* Ba₃SSe₂ in P3̄m1: DFT-r2SCAN hole effective mass m_h* harmonically averaged over directions 0.572 m_0
* zirconium tantalum boride ZrTa₃B₄ in Pmm2: DFT-PBEsol minimum optical phonon frequency ω_min at the Γ point (imaginary modes negative) 121.7 cm⁻¹, EPC constant λ 0.225, electronic mean free path at T = 300 K 13.66 nm
* intermetallic Pd₄AuAl in P1̄: DFT-r2SCAN density of states N(E) averaged over approximately E_F ± 0.4 eV 0.533 states/eV per atom, largest normal-mode wavenumber at the simulation cell's Brillouin-zone center 239.6 cm⁻¹
* intermetallic LaZn₃In in I4mm: DFT-r2SCAN atomic volume 21.2 A^3/atom
* intermetallic La₃In₂Ga in P3̄m1, +0.75% uniaxial strain along [11-20]: DFT-r2SCAN unit cell dimension a 5.501 angstrom, c-axis length 6.761 angstrom, D_calc 6.674 g cm⁻³, average nearest-neighbor distance ⟨d_NN⟩ 3.337 angstrom, shortest Ga nearest-neighbour distance 3.329 angstrom, longest Ga–neighbour distance in the first coordination sphere 3.381 angstrom
* Sr₂SbBr in R3̄m: PET-OMAD-S (machine-learned potential) E_form -1.52 eV/atom
* magnesium yttrium silicide Mg₂YSi₂ in P4/mmm, +1.6% biaxial strain in the (001) plane: DFT-r2SCAN (remark: without LO-TO splitting) maximum zone-center phonon frequency (no LO-TO splitting) 481 cm⁻¹
* titanium niobium sulfide TiNb₃S₈ in C2/m: r²SCAN+D3(BJ) D_calc 4.189 g cm⁻³, average nearest-neighbor distance ⟨d_NN⟩ 2.446 angstrom, unit cell dimension a 11.70 angstrom, unit-cell parameter b 6.748 angstrom, c-axis length 8.274 angstrom, lattice angle β of the conventional cell 134.9 °
* cobalt molybdenum nitride CoMoN₂ in P6₃/mmc: DFT-PBEsol minimum optical phonon frequency ω_min at the Γ point (imaginary modes negative) 43.09 cm⁻¹
* lanthanum silicide LaSi₅ in Immm: vdW-DF-cx density of states N(E) averaged over approximately E_F ± 0.4 eV 0.454 states/eV per atom
* Y₂SiMoO₈ in I4̄, on the lattice of Y2GeMoO8: AM05 calculated E_g 2.31 eV
* MAX-phase Ti₂CGe, +1.5% biaxial strain in the (10-10) plane: MACE-MPA-0 (machine-learned potential) atomic volume 13.7 A^3/atom
* intermetallic LaTiPd₂ in P4/mmm: DFT-HSE06 (remark: doubtful: it includes the strain energy of another functional's geometry) E_form -0.68 eV/atom
* intermetallic Ni₆SnPb in Cmmm: DFT-PBEsol compression modulus 180 GPa
* intermetallic Ca₄Pd in Pm3̄m: DFT-HSE06 (remark: without LO-TO splitting) maximum zone-center phonon frequency (no LO-TO splitting) 197 cm⁻¹
* ScAgCd2 in Fm-3m, +1.6% biaxial strain in the (111) plane, other dimensions held: TM density of states N(E) averaged over approximately E_F ± 0.2 eV 0.451 states/eV per atom, Fermi-surface average of v_F 5.571 10⁵ m/s, E_strain 5.391 meV atom⁻¹, ⟨σ_∥⟩ (tension positive) 3.195 GPa